Computed values

MACE-MPA-0 (machine-learned potential) run on GdPdSn (P-62m), on the lattice of GdPdAl finished: B_0 = 132 GPa
DFT (r2SCAN) run on BiPTe2S4 (P1), pressure: 2 GPa (remark: doubtful: the cells may differ in a second way, such as a distortion that only some of them made, so their differences needn't come from the stated change) finished: computed smallest direct gap = 1.487 eV
SCAN run on LiAlSe2 (Aem2) finished: mean atomic volume = 23 Å³/atom
DFT (LDA) run on Pd5Mn (Cmmm) finished: N(E) within ~0.2 eV of E_F = 1.191 states/eV per atom, degree of spin polarisation around E_F = 10.88 %, highest spin moment of any atom = 3.990 Bohr magnetons
BEEF-vdW run on C18H10Cl2N2O4 (P21/c), at 4 GPa (remark: doubtful: a label or description may not fit the structure that was computed) finished: computed band gap = 0.0 eV
rev-vdW-DF2 run on GeSi9C2 (P3m1) finished: mean atomic volume = 18 Å³/atom
DFT (r2SCAN) run on VW3O8 (Pmmm) finished: ΔE_f = -2.2 eV per atom
PET-MAD-S 1.6 (machine-learned potential) run on Li7Cu (Cmmm) finished: ΔE_f = 0.0 eV per atom
DFT (r2SCAN) run on SrB6 (Pm-3m) finished: longitudinal acoustic velocity (polycrystalline average) = 9.530 km/s, speed of sound (shear waves, polycrystal) = 5.896 km/s, θ_D from elastic constants = 883.5 K; vs expt.: Debye temperature = 889 K
mBEEF run on PtCuGaZn (F-43m), on the lattice of PtCuGaAl finished: N(E) within ~0.2 eV of E_F = 0.265 states/eV per atom, average band velocity magnitude at E_F = 11.81 10⁵ m/s
PET-OMAD-S (machine-learned potential) run on SrRh6Sn3Bi (P-6m2) finished: mean atomic volume = 19 Å³/atom
DFT (PBEsol) run on CrN (I4/mmm), +1% biaxial strain in the (110) plane finished: magnetic moment = 0.0 μB per atom